Computed values

CaPb2Cl6 in C2/m was studied in rVV10, where its cell volume per atom equals 29.3 Å^3/atom.
PdSiSO2 in #51 (at 4 GPa) was studied in rVV10, where its cell volume per atom equals 11.9 Å^3/atom.
NbRuMo2 in P4/mmm was studied in PET-OMAD-S (machine-learned potential), where its cell volume per atom equals 15.4 Å^3/atom.
Within HSE06, ordered Ba0.5Sr0.5AgGa3 in #38 is found to have a cell volume per atom of 22.5 Å^3/atom.
TiHfCAs in P63mc was studied in HSE12+SOC, where its cell volume per atom equals 14.4 Å^3/atom.
HfTi2SnC4 in #156 was studied in PBEsol, where its cell volume per atom equals 14.0 Å^3/atom.
YIn2AlN4 in #6 was studied in LDA, where its cell volume per atom equals 14.1 Å^3/atom.
Sc4PSe3 in #221 was studied in HSE06, where its cell volume per atom equals 19.7 Å^3/atom.
V3C2N in #71 was studied in MACE-MPA-0 (machine-learned potential), where its cell volume per atom equals 8.9 Å^3/atom.
Within HSE06, RhNi2Al3 in #164 is found to have a cell volume per atom of 12.3 Å^3/atom.
Within HSE06, La4NiIn3 in Pmm2 is found to have a cell volume per atom of 30.4 Å^3/atom.
Within PBEsol, InRh2Si in #123 is found to have a cell volume per atom of 14.5 Å^3/atom.
Rb2PbZnF6 in #225 was studied in BLYP, where its cell volume per atom equals 18.9 Å^3/atom.
Cd5HgSe6 in #156 was studied in PBEsol, where its cell volume per atom equals 28.3 Å^3/atom.
Within HSE06, SrRh2As2 in #139 (+2.4% uniaxial strain along [001]) is found to have a cell volume per atom of 19.9 Å^3/atom.
Sr4Te2Br3Cl in Cm was studied in r2SCAN+rVV10, where its cell volume per atom equals 34.2 Å^3/atom.
Within r2SCAN+rVV10, Hf2PtSSe5 in #156 is found to have a cell volume per atom of 23.7 Å^3/atom.
Within r2SCAN, RbAgH2Cl4 in #23 is found to have a cell volume per atom of 23.9 Å^3/atom.
Co2GaAl in Fm-3m was studied in SCAN, where its cell volume per atom equals 11.2 Å^3/atom.
Ba2CdH6 in #225 was studied in PET-OMAD-S+D3(BJ) (machine-learned potential), where its cell volume per atom equals 13.7 Å^3/atom.
ZrCuIn in #186 was studied in PBEsol, where its cell volume per atom equals 18.5 Å^3/atom.
ZrS3 in #11 (+1% uniaxial strain along [100]) was studied in HSE06+D3, where its cell volume per atom equals 21.2 Å^3/atom.
ordered SnS0.4Se0.4Te0.2 in #160 (+2.4% biaxial strain in the (10-10) plane) was studied in PET-OMat-S (machine-learned potential), where its cell volume per atom equals 28.5 Å^3/atom.
Within r2SCAN, ScHfAu2 in #225 is found to have a cell volume per atom of 19.4 Å^3/atom.